Simulation summary

The (001) surface of TiSe2 (Fd-3m) (7.5 Å film) was studied in PET-MAD-S 1.6+D3(BJ) (machine-learned potential), where its E_surf equals 0.6 J/m2. Within HSE06, InAl2NP2(100) (I-4m2, tetragonal) (7.5 Å film) is found to have a calculated minimum vertical band gap of 1.347 eV. Within r2SCAN, a Mn-on-Ru substitution in Hf2RuSi2 (C2/m, monoclinic) (1 in 6) is found to have an a-axis lattice constant of 9.888 Å, a lattice constant b of 3.979 Å, a cell parameter along the c axis of 9.427 Å, a mean distance between the dopant and its 4 nearest neighbours of 2.311 Å and a relative change in mean atomic volume of -0.692 %. Within PBEsol, LaYLu2O6 (Pmn21, orthorhombic) is found to have a density of 8.070 g cm⁻³, an average nearest-neighbor distance of 2.210 Å, an a-axis lattice constant of 8.264 Å, a lattice constant b of 5.915 Å, a cell parameter along the c axis of 5.672 Å and an average distance d_avg from La to the 8 nearest atoms of 2.637 Å. ordered Sn0.75Ge0.25Te0.625Se0.375 (Immm, orthorhombic) was studied in PET-OMAD-S (machine-learned potential), where its atomic volume equals 28 A^3/atom. A neutral Al vacancy in Mn3AlB4 (Pmmm) (32-atom cell) was studied in PBEsol, where its N(E) within ~0.4 eV of EF equals 0.535 states/eV per atom, its near-EF spin polarization equals 14.96 %, its cell spin magnetic moment equals 7.78 μ_B and its largest local magnetic moment (spin contribution) equals 1.483 μ_B. RuNi8(101) (I4/mmm, tetragonal) (12.7 Å film) was studied in PBEsol, where its E_surf equals 2.8 J/m2. Within PBEsol, MgSc4Ag5 (P4/mmm) is found to have a N(E) within ~0.4 eV of EF of 0.872 states/eV per atom. Within HSE06, a (110) slab of PdCuZnAl (about 11 Å thick, with Ga for the outermost Al) (remark: doubtful) is found to have a N(E) within ~0.2 eV of EF of 0.254 states/eV per atom. Within PBEsol, a S-on-Te substitution (4-fold site) in V4AgTe8 (I-4m2, tetragonal) (1 in 16) is found to have a N(E) within ~0.4 eV of EF of 0.585 states/eV per atom, a near-EF spin polarization of 29.11 %, a cell spin magnetic moment of 12.6 μ_B and a largest local magnetic moment (spin contribution) of 1.598 μ_B. Within PBEsol, Sc2InS (R3m, rhombohedral) is found to have a minimum optical phonon frequency ω_min at the Γ point (imaginary modes negative) of 87.58 cm⁻¹. Within PBEsol, LaIr2GaGe(100) (P4/nmm, tetragonal) (10.5 Å film) is found to have an E_surf of 1.5 J/m2.